Simulation summary

Task: estimate the LAK on r2SCAN geometries result for an H atom (neighbours Ga at 1.68 Å (which has 3 O), Zn at 1.75 Å (3 O); nearest O at 2.78 and 2.83 Å) at an O vacancy holding one H (charge 0; as H on metal; the missing O was bonded to 1 Ga and 2 Zn; nearest metals Ga at 1.9 Å, Zn at 2.0 Å, Zn at 2.3 Å, In at 2.8 Å and Zn at 3.5 Å) in amorphous In-Ga-Zn oxide (In:Ga:Zn = 1:1:4) (remark: not checked against measurements; a learned potential made the glass; it may ionize in a larger cell; this form is never the stable one in HSE06).
Answer: ¹H isotropic hyperfine parameter a 56.6 MHz, ¹H hyperfine coupling tensor principal component (smallest in magnitude) 53.9 MHz, intermediate-magnitude principal value of the ¹H hyperfine tensor 54.1 MHz and strongest principal hyperfine coupling to the hydrogen-1 nucleus 61.7 MHz

Q: What does LAK on r2SCAN geometries give for an H atom (neighbours Ga at 1.57 Å (which has 3 O), In at 2.17 Å (5 O); nearest O at 2.54 and 2.72 Å) at an O vacancy with one H 3.6 Å away (charge 0; as H on metal; the missing O was bonded to 1 In, 2 Ga and 1 Zn; the metals nearest to the vacant site are Ga at 1.8 Å, Zn at 2.7 Å, Ga at 3.0 Å, Ga at 3.4 Å and Ga at 3.7 Å) in underdense amorphous InGaZnO₄ of density 4.75 g/cm³ (remark: not checked against measurements; a learned potential made the glass; this form is never the stable one in HSE06)?
A: The ¹H isotropic hyperfine parameter a is 9.3 MHz, the ¹H hyperfine coupling tensor principal component (smallest in magnitude) is 8.0 MHz, the intermediate-magnitude principal value of the ¹H hyperfine tensor is 8.3 MHz and the strongest principal hyperfine coupling to the hydrogen-1 nucleus is 11.5 MHz.

Q: What does LAK on r2SCAN geometries give for an H atom (neighbours Ga at 1.58 Å (which has 3 O); nearest O at 2.69 and 2.90 Å) at an O vacancy holding one H (charge 0; as H on metal; the missing O was bonded to 1 In and 2 Ga; nearest metals Ga at 1.7 Å, In at 2.1 Å, Ga at 2.4 Å, In at 3.0 Å and Ga at 3.6 Å) in amorphous In-Ga oxide (In:Ga = 1:2) (remark: not checked against measurements; a learned potential made the glass; it may ionize in a larger cell; this form is never the stable one in HSE06)?
A: The ¹H isotropic hyperfine parameter a is 71.4 MHz, the ¹H hyperfine coupling tensor principal component (smallest in magnitude) is 66.7 MHz, the intermediate-magnitude principal value of the ¹H hyperfine tensor is 68.9 MHz and the strongest principal hyperfine coupling to the hydrogen-1 nucleus is 78.8 MHz.

Task: estimate the HSE06 on r2SCAN geometries result for an H atom (neighbours Zn at 1.64 Å (which has 3 O), Zn at 1.80 Å (3 O); nearest O at 2.85 and 2.92 Å) at an O vacancy holding one H (charge 0; as H on metal; the missing O was bonded to 1 In and 3 Zn; nearest metals Zn at 1.8 Å, Zn at 2.3 Å, Zn at 2.3 Å, In at 3.1 Å and Zn at 3.6 Å) in amorphous In-Ga-Zn oxide (In:Ga:Zn = 2:1:2) (remark: not checked against measurements; a learned potential made the glass; this form is never the stable one in HSE06).
Answer: ¹H isotropic hyperfine parameter a 62 MHz, ¹H hyperfine coupling tensor principal component (smallest in magnitude) 58.3 MHz, intermediate-magnitude principal value of the ¹H hyperfine tensor 59.1 MHz and strongest principal hyperfine coupling to the hydrogen-1 nucleus 68.5 MHz